Within r2SCAN+rVV10 with HSE06 band edges, the point defect V_{Se} in ZnMgSe2 in Pmn2_1, orthorhombic (Wyckoff site 2a, x = 0, y = 0.38, z = 0.26) (remark: further charges may be stable) is found to have an E(0/+2) - E_VBM of 1.55 eV, an E_CBM - E(0/+2) of 1.43 eV, an E(-2/0) - E_VBM of 2.76 eV and an E_CBM - E(-2/0) of 0.22 eV.
The point defect K_{Ba} in Y2Ba3O6 in I4/mmm, tetragonal (4e Wyckoff site, (x, y, z) = (0, 0, 0.18)) was studied in r2SCAN with HSE06 band edges, where its E(-1/0) - E_VBM equals 0.63 eV and its E_CBM - E(-1/0) equals 3.36 eV.
The point defect V_{Te} in wurtzite MgTe was studied in DD-RSH-CAM, where its E(0/+2) - E_VBM equals 2.22 eV, its E_CBM - E(0/+2) equals 1.86 eV, its E(-1/0) - E_VBM equals 3.32 eV, its E_CBM - E(-1/0) equals 0.75 eV, its E(-2/-1) - E_VBM equals 3.70 eV and its E_CBM - E(-2/-1) equals 0.38 eV.
Within r2SCAN with HSE06 band edges, the point defect Mn_{Sn} in SnZnAg2S4 in I-4, tetragonal (remark: further charges may be stable) is found to have an E(0/+1) - E_VBM of 0.37 eV, an E_CBM - E(0/+1) of 1.26 eV, an E(-1/0) - E_VBM of 0.93 eV, an E_CBM - E(-1/0) of 0.70 eV, an E(-2/-1) - E_VBM of 1.42 eV and an E_CBM - E(-2/-1) of 0.21 eV.